DFT results

Within DFT-PBEsol, interstitial O in Al5W (space group P6322) (remark: not checked against measurements) is found to have a defect formation energy relative to the lowest-energy O site at the Al-rich limit where a native defect becomes spontaneous of 0.00 eV, a defect formation energy relative to the lowest-energy O site at the W-rich limit where a native defect becomes spontaneous of 0.00 eV and a relative formation energy of O (most stable site = 0) at chemical potentials midway between the two limits of 0.00 eV.
HfO$_2$ (polar orthorhombic Pca2₁) doped with Al on 6.25% of the cation sublattice and charge-balanced by vacancies on 1.56% of O sites ((111) film at 0% biaxial strain, one quasi-random Hf30Al2O63 cell, single domain, axis 1 the long one and 3 along the polarization as counted from fluorite) was studied in DFT-r2SCAN (remark: not checked against measurements), where its piezoelectric coefficient e$_{33}$ equals -1.28 C/m², its piezoelectric coefficient e$_{31}$ equals -2.02 C/m², its piezoelectric coefficient e$_{32}$ equals -1.51 C/m², its piezoelectric coefficient e$_{15}$ equals -0.37 C/m² and its piezoelectric coefficient e$_{24}$ equals 0.83 C/m².
Within DFT-HSE06, interstitial Os (Os$_\text{i}$) in Si (net spin 1 μB at charge +1 and 2 μB at charge 0) (remark: such barriers missed their lab check, and real ones can be far lower) is found to have a Marcus barrier for hole capture in charge state 0 of 1.18 eV.
Within r2SCAN+rVV10, a C atom (in CO; bonded to O, and to Ni of the surface) of reacted Mo(CO)6 (split into C5MoO5 (on Ni and Si) and CO (on Ni)) on clean NiSi(010) surface (indexed in Pnma with b as the shortest axis) (coverage 0.89 per nm²) (remark: the thin slab distorts; the surface is metastable, as it has a lower form; other products may be lower) is found to have an interatomic distance between bonded C and O atoms of 1.14 Å, a length of the C-Ni bond to the substrate of 1.78 Å and a vertical distance above the highest heavy atom of the adsorbate-free surface of 2.0 Å.
A freestanding [100]-oriented nanowire, 0.43 nm in diameter, of Ir (space group No. 225) (4 atoms per repeat) was studied in RPBE on rescaled r2SCAN geometries, where its N(E$_F$) equals 1.45 states/(eV atom).
A Si atom occupying a Zn lattice site (SiZn) in ZnSe (with the pure elements as reservoirs) was studied in r2SCAN with HSE06 band edges (remark: not checked against measurements), where its ΔH$_f$ (E$_F$ = E$_{VBM}$ + E$_g$/2) equals 2.20 eV and its equilibrium charge state for a mid-gap Fermi level equals 2 e.
Within r2SCAN+rVV10, (0001)-oriented α-Al$_2$O$_3$ with 15.3 HCl/nm² adsorbed on a previously adsorbate-free surface (1.37 nm² cell) (remark: a rebuilt layer, which a real surface needn't reach; from a provisional projection) is found to have a mean ICOHP in the unmodified structure for the back bonds to Al that remain intact when surface O binds 1 added H and is lifted of -6.48 eV and a mean ICOHP of unbroken O–Al backbonds after surface modification (lifted surface O bound to 1 added H) of -5.31 eV.
Within RPBE//r2SCAN+rVV10, the reaction In(CH3)3(g) + H* → In(CH3)2* + CH4(g) (exchange with a surface group; the molecule's C atom bonds to the surface group's H atom, and the rest of the molecule stays on the surface) at a surface N atom on AlN(000$\bar{1}$) surface with hydrogen adatoms (H on three top atoms in four, 1.00 nm² cell) (remark: not checked against measurements) is found to have an activation barrier relative to the adsorbed state of 1.25 eV, a transition state energy with respect to the isolated reactants of 0.81 eV and a reverse activation energy from the adsorbed products of 1.26 eV.
Within DFT-r2SCAN, chlorine segregated at the Mo(001)∥TiN(001) coincidence interface (one solute atom per 0.79 nm², matched at 8:9 surface cells, rotated by 45°, TiN strained by -0.7% and -0.7%) (remark: this method missed its lab check; an idealized interface, with no sites tried inside the TiN) is found to have a free-surface minus interface segregation energy per solute atom (Rice-Wang, negative = embrittling), with the solute on the Mo fracture surface of -3.47 eV and a change in work of separation per area for cleavage that leaves the solute on molybdenum of -0.70 J m⁻².
the reaction Mo(N(CH3)2)(NH)* + H* → Mo(NH)* + HN(CH3)2* on Mo/N-terminated β-Mo2N(001) was studied in RPBE//rev-vdW-DF2 (remark: this method puts whole depositions too far uphill; the program warned about an electronic state), where its reaction energy with each species adsorbed separately equals 1.02 eV.
Within DFT-r2SCAN, an O atom (bonded to 1 In and 3 Zn at 1.97 to 2.16 Å) in amorphous In-Zn-O with In:Zn = 1:5 (defect-free, quenched sample 1) (remark: such values missed their lab check; a learned potential made the glass) is found to have a ¹⁷O quadrupole coupling C_Q (eQV_zz/h) of -2.68 MHz and a η (EFG) of 0.29.
The reaction Si-O + NH3 → Si-NH2 + H-O of one molecule with one Si-O bond in carbon-bridged OSG (SiCOH) with bridging CH$_2$:O = 1:3 (model Si$_{32}$C$_{16}$O$_{48}$H$_{32}$) (at the bond with the lowest transition state found) was studied in rev-vdW-DF2 on r2SCAN+rVV10 geometries (remark: barely checked against measurements; the glass is a bond-switching model; probably about 0.2 eV too low, to judge by coupled cluster on molecules), where its E$_{act}$ with respect to the molecule's most favorable state next to the bond equals 1.25 eV.
Within r2SCAN+rVV10, the reaction Ru(tmm)(CO)3 → Ru(tmm)(CO)2* + CO* (Ru(tmm)(CO)3 = tricarbonyl(trimethylenemethane)ruthenium) on TiN (100), bare (1.16 nm² cell) (remark: not checked against measurements) is found to have a reaction energy from the separated reactants to the adsorbed products, with the surface annealed of -1.47 eV.
a shorted metal-insulator-metal capacitor with CoAl(110) electrodes and a wurtzite AlN(0001) dielectric (8 cation planes thick, CsCl-type CoAl strained to fit the film, abrupt single-domain model) was studied in PBEsol with a finer k-mesh on r2SCAN+rVV10 geometries (remark: the same calculation in HSE06 missed its lab check), where its electron Schottky barrier height with polarization pointing away from the interface equals 2.07 eV, its n-type Schottky barrier with polarisation pointing towards the interface equals 2.56 eV, its hole SBH at the interface on the tail side of the polarization vector equals 2.16 eV and its hole Schottky barrier height with polarization pointing toward the interface equals 1.68 eV.
An F atom (bonded to W, and to Hf of the surface) of intact adsorbed WF6 on amorphous HfO2 with 6.7 OH per nm² (coverage 0.84 per nm²) was studied in r2SCAN ΔSCF on r2SCAN+rVV10 geometries (remark: not checked against measurements; one small patch, and a learned potential made the glass; partly dissociated, with a bond stretched by over 18%; a bond of the surface opens), where its F 1s binding energy minus that of F bonded to W in gaseous WF$_6$ equals -4.01 eV, its initial-state contribution to the F 1s core-level shift relative to F bonded to W in gas-phase WF$_6$ equals -2.73 eV and its electronic relaxation part of the fluorine 1s XPS shift, referenced to F attached to W in WF$_6$ vapour equals -1.28 eV.
Within DFT-r2SCAN, interstitial F (F$_\text{i}$) in alpha-quartz SiO$_2$ (space group No. 154) (charge -1) (remark: such values missed their lab check; the frozen core may make Si's shifts 10 to 20% too large) is found to have an initial-state ΔBE(Si 2p) vs. defect-free crystal (single atom at r = 1.7 Å from defect center) of -1.26 eV, a Si 2p binding energy shift from the defect-free crystal in the initial-state approximation, for one atom 2.8 Å from the defect centre (lower value of 2 site types at this distance) of -1.10 eV, a Si 2p BE(defective) − BE(pristine), initial state only, single atom, higher-valued of 2 kinds of site at 2.8 Å from the defect centre of -0.73 eV, an initial-state ΔBE(Si 2p) vs. defect-free crystal (single atom at r = 2.9 Å from defect center) of -1.08 eV, an initial-state ΔBE(Si 2p) vs. defect-free crystal (single atom at r = 3.0 Å from defect center) of -0.77 eV and an initial-state ΔBE(Si 2p) vs. defect-free crystal (single atom at r = 3.3 Å from defect center) of -0.77 eV.
Within r2SCAN+rVV10, a surface W atom (bonded to 10 W, and to S of the adsorbate; level with the adsorbate-free surface's top heavy atom; one of 2 alike) beside reacted BuSH (split into C4H9S (on W) and H (on W)) on bare W(110) (coverage 0.88 per nm²) (remark: other products may be lower) is found to have a shortest W–W bond length of 2.71 Å, a longest W–W bond of 3.24 Å and a W(surface)-S(adsorbate) bond distance of 2.41 Å.
A Ga atom (bonded to 4 O; 3.70 Å from the defect) at an O vacancy (charge 0; the missing O was bonded to 3 Ga; nearest metals Ga at 1.5 Å, Ga at 1.7 Å, Ga at 2.3 Å, Ga at 3.1 Å and Zn at 3.1 Å) in amorphous In-Ga-Zn oxide (In:Ga:Zn = 1:4:1) was studied in HSE06 on r2SCAN geometries (remark: such values missed their lab check; a learned potential made the glass; the sign means little, as η is near 1), where its gallium-71 quadrupolar coupling C_Q equals -28.6 MHz.
Within LAK on r2SCAN geometries, an O atom (neighbours Zn at 1.91 Å (which has 2 O), Zn at 2.00 Å (4 O), Zn at 2.03 Å (5 O), Zn at 2.05 Å (4 O); 3.24 Å from the defect) at an O vacancy holding one H (charge 0; as H on metal; the missing O was bonded to 2 Ga and 2 Zn; nearest metals Zn at 1.9 Å, Ga at 2.1 Å, Ga at 2.1 Å, Zn at 2.3 Å and Zn at 3.2 Å) in amorphous Ga-Zn oxide (Ga:Zn = 1:1) (remark: not checked against measurements; a learned potential made the glass; this form is never the stable one in HSE06) is found to have an A$_{iso}$(¹⁷O) of -39.6 MHz, an oxygen-17 principal hyperfine parameter A of smallest magnitude of -27.7 MHz, a ¹⁷O hyperfine principal value (intermediate in magnitude) of -28.0 MHz and a principal ¹⁷O HFCC (largest in magnitude) of -63.0 MHz.
An In atom (bonded to 5 O; 3.99 Å from the defect) at an O vacancy (charge 0; the missing O was bonded to 2 In and 2 Zn; nearest metals In at 1.7 Å, Zn at 1.8 Å, In at 2.4 Å, Ga at 3.0 Å and Zn at 3.5 Å) in glassy InGaZnO$_4$ was studied in HSE06 on r2SCAN geometries (remark: such values missed their lab check, which had only other elements; a learned potential made the glass; includes a lasting rearrangement of the glass), where its ¹¹⁵In C_Q equals -299 MHz.
Within ωB97X-D3(BJ), gaseous SiCl2(NEtMe)⁻ (singlet, anion of: dichloro(ethylmethylamido)silicon) is found to have a Si Hirshfeld charge of -0.01 e, a lowest Cl Hirshfeld atomic charge of -0.35 e, a most positive Cl net atomic charge by Hirshfeld partitioning of -0.32 e and a Hirshfeld partial charge on the ethylmethylamino group of -0.33 e.
A Ga atom (bonded to 4 O; 3.81 Å from the defect) at an O vacancy (charge 0; the missing O was bonded to 3 Ga; nearest metals Ga at 1.4 Å, Ga at 1.6 Å, Ga at 2.3 Å, Zn at 3.2 Å and Ga at 3.3 Å) in amorphous Ga-Zn-O with Ga:Zn = 2:1 was studied in DFT-r2SCAN (remark: not checked against measurements; a learned potential made the glass; with the core hole its sign may differ), where its initial-state Ga 1s core-level shift (CLS) from the mean Ga binding energy in the defect-free film equals -0.21 eV and its initial-state contribution to the Ga 1s binding energy shift, referenced to the same atom with no defect present equals -0.01 eV.
*CH$_2$CO → *CH$_2$C + *O over Mo(110) was studied in RPBE//rev-vdW-DF2 (remark: not checked against measurements), where its reaction energy with each species adsorbed separately equals -1.49 eV.
wurtzite AlN with Mg on 8.33% of the cation sites and Hf on 8.33% of the cation sites ((0001) film at -1% biaxial strain, one quasi-random Al40Mg4Hf4N48 cell) was studied in DFT-PBEsol (remark: not checked against measurements), where its √(C$_{33}$^D/ρ) equals 9.07 km s⁻¹.